{"compound": "bond scission of adsorbed MoOI2 that gives MoI2* and O* on molybdenum (321)", "method": "harmonic transition-state theory on r²SCAN+rVV10//rev-vdW-DF2", "remark": "the same calculation in rev-vdW-DF2 missed its lab check on barriers; a bond is so stretched that an adsorbate may be little more than its pieces; the barrier may be far too high, as the path may not begin at the reactant's lowest pose", "log10 of the forward rate constant in s⁻¹ (200 °C)": 5.9, "log10 of the forward rate constant in s⁻¹ (300 °C)": 7.1, "log10 of the forward rate constant in s⁻¹ (400 °C)": 7.9}
{"compound": "Si2H6(a) → SiH3SiH2(a) + H(a) on the Ru(0001) surface with a preadsorbed oxygen density of 11.8 atoms/nm²", "system": "cell cross-section 1.02 nm^2", "method": "harmonic transition-state theory on RPBE//rev-vdW-DF2", "remark": "it may split as it lands; the reactant is unbound in this method, so this means little", "log10 of the forward rate constant in s⁻¹ (200 °C)": 10.6, "log10 of the forward rate constant in s⁻¹ (300 °C)": 10.9, "log10 of the forward rate constant in s⁻¹ (400 °C)": 11.1}
{"compound": "dissociation of cyclic CH(SiI3)CHCHCHCH* into (Cp)* + SiI3* on Si-terminated Mo3Si(110)", "method": "harmonic transition-state theory on RPBE//rev-vdW-DF2", "log10 of the forward rate constant in s⁻¹ (200 °C)": 3.2, "log10 of the forward rate constant in s⁻¹ (300 °C)": 4.9, "log10 of the forward rate constant in s⁻¹ (400 °C)": 6.1, "log10 of the backward rate constant in s⁻¹ (300 °C, per site at unit coverages)": -0.3, "log10 of the reaction probability per collision from the gas (300 °C)": -9.0}
{"compound": "the reaction SiHCl* → SiCl* + H* on Si-terminated hexagonal MoSi2(10-11)", "method": "harmonic transition-state theory on r²SCAN+rVV10//rev-vdW-DF2", "remark": "the same calculation in rev-vdW-DF2 missed its lab check on barriers; an earlier saddle may be higher; no saddle was found on the path", "log10 of the forward rate constant in s⁻¹ (200 °C)": 13.0, "log10 of the forward rate constant in s⁻¹ (300 °C)": 13.1, "log10 of the forward rate constant in s⁻¹ (400 °C)": 13.1, "log10 of the backward rate constant in s⁻¹ (300 °C, per site at unit coverages)": 7.9}
{"compound": "cleavage of cyclo[CH(SiI2)CHCHCHCH]* to give C5H5* and SiI2* over Si-terminated IrSi(011) (unit cell with b < a < c)", "method": "harmonic transition-state theory on r²SCAN+rVV10//rev-vdW-DF2", "remark": "the same calculation in rev-vdW-DF2 missed its lab check on barriers", "log10 of the forward rate constant in s⁻¹ (200 °C)": 6.6, "log10 of the forward rate constant in s⁻¹ (300 °C)": 7.8, "log10 of the forward rate constant in s⁻¹ (400 °C)": 8.6, "log10 of the backward rate constant in s⁻¹ (300 °C, per site at unit coverages)": 9.7}
{"compound": "bond-breaking step CH2C* → CHC* + hydrogen adatom on rhodium (111) with a preadsorbed CO density of 6.0 nm⁻²", "system": "cell cross-section 1.01 nm^2", "method": "harmonic transition-state theory on r²SCAN+rVV10//rev-vdW-DF2", "remark": "the same calculation in rev-vdW-DF2 missed its lab check on clean surfaces' barriers; the slab's lower magnetic state isn't used", "log10 of the forward rate constant in s⁻¹ (200 °C)": 0.2, "log10 of the forward rate constant in s⁻¹ (300 °C)": 2.5, "log10 of the forward rate constant in s⁻¹ (400 °C)": 4.1, "log10 of the backward rate constant in s⁻¹ (300 °C, per site at unit coverages)": 5.3}
{"compound": "bond scission in adsorbed SiH2I2 yielding SiHI2* + H* on the Ni/Si termination of NiSi(010) (Miller indices for b < a < c)", "method": "harmonic transition-state theory on optB88-vdW//rev-vdW-DF2", "remark": "the same calculation in rev-vdW-DF2 missed its lab check on barriers", "log10 of the forward rate constant in s⁻¹ (200 °C)": 12.8, "log10 of the forward rate constant in s⁻¹ (300 °C)": 12.9, "log10 of the forward rate constant in s⁻¹ (400 °C)": 13.0, "log10 of the reaction probability per collision from the gas (300 °C)": 0.0}
{"compound": "conversion of adsorbed Ir(CH2CHCH2)(CO)3 and adsorbed oxygen into adsorbed Ir(CH2CCH2)(CO)3 and adsorbed OH on Ir(111)", "method": "harmonic transition-state theory on rev-vdW-DF2", "remark": "this method missed its lab check on barriers; a bond is so stretched that an adsorbate may be little more than its pieces; a ligand is bound by another atom than usual; the barrier may be far too high, as the path may not begin at the reactant's lowest pose", "log10 of the forward rate constant in s⁻¹ (200 °C, per site at unit coverages)": -1.0, "log10 of the forward rate constant in s⁻¹ (300 °C, per site at unit coverages)": 1.5, "log10 of the forward rate constant in s⁻¹ (400 °C, per site at unit coverages)": 3.3}
{"compound": "reaction chain-C6* → 2 CCC* on Si-terminated C54-TiSi2(111)", "system": "chain-C6: a chain of bare carbon atoms", "method": "harmonic transition-state theory on r²SCAN+rVV10//rev-vdW-DF2", "remark": "the same calculation in rev-vdW-DF2 missed its lab check on barriers; the surface itself rearranges; a much lower path may exist", "log10 of the forward rate constant in s⁻¹ (200 °C)": -4.1, "log10 of the forward rate constant in s⁻¹ (300 °C)": -0.9, "log10 of the forward rate constant in s⁻¹ (400 °C)": 1.3, "log10 of the backward rate constant in s⁻¹ (300 °C, per site at unit coverages)": -0.1}
{"compound": "the reaction W(N(CH3)2)2* → W(N(CH3)2)* + N(CH3)2* on Si-terminated tetragonal WSi2(112)", "method": "harmonic transition-state theory on RPBE//rev-vdW-DF2", "log10 of the forward rate constant in s⁻¹ (200 °C)": 12.9, "log10 of the forward rate constant in s⁻¹ (300 °C)": 13.1, "log10 of the forward rate constant in s⁻¹ (400 °C)": 13.1, "log10 of the backward rate constant in s⁻¹ (300 °C, per site at unit coverages)": 4.9}
{"compound": "the reaction CH3CH2CHC* → CH3CHCHC* + H* on Al-terminated γ-TiAl(110)", "method": "harmonic transition-state theory on optB88-vdW//rev-vdW-DF2", "remark": "the same calculation in rev-vdW-DF2 missed its lab check on barriers", "log10 of the forward rate constant in s⁻¹ (200 °C)": 3.6, "log10 of the forward rate constant in s⁻¹ (300 °C)": 5.3, "log10 of the forward rate constant in s⁻¹ (400 °C)": 6.4, "log10 of the backward rate constant in s⁻¹ (300 °C, per site at unit coverages)": 3.1}
{"compound": "reaction Sc(N(CH3)2)3* → Sc(CH3NCH2)(N(CH3)2)2* + H* on Al/Sc-terminated Al3Sc(111)", "method": "harmonic transition-state theory on RPBE//rev-vdW-DF2", "log10 of the forward rate constant in s⁻¹ (200 °C)": 5.0, "log10 of the forward rate constant in s⁻¹ (300 °C)": 6.4, "log10 of the forward rate constant in s⁻¹ (400 °C)": 7.4, "log10 of the backward rate constant in s⁻¹ (300 °C, per site at unit coverages)": 6.2, "log10 of the reaction probability per collision from the gas (300 °C)": -7.7}
{"compound": "MoO2Cl* → MoOCl* + O* on the Mo/N-terminated β-Mo2N(001) surface", "method": "harmonic transition-state theory on r²SCAN+rVV10//rev-vdW-DF2", "remark": "the same calculation in rev-vdW-DF2 missed its lab check on barriers", "log10 of the forward rate constant in s⁻¹ (200 °C)": 3.1, "log10 of the forward rate constant in s⁻¹ (300 °C)": 4.8, "log10 of the forward rate constant in s⁻¹ (400 °C)": 6.0, "log10 of the backward rate constant in s⁻¹ (300 °C, per site at unit coverages)": 6.8}
{"compound": "SiH3SiH2SiH2* → SiH2SiH2* + SiH3* on Si-terminated TaSi2(10-12)", "method": "harmonic transition-state theory on RPBE//rev-vdW-DF2", "log10 of the forward rate constant in s⁻¹ (200 °C)": 9.7, "log10 of the forward rate constant in s⁻¹ (300 °C)": 10.3, "log10 of the forward rate constant in s⁻¹ (400 °C)": 10.6}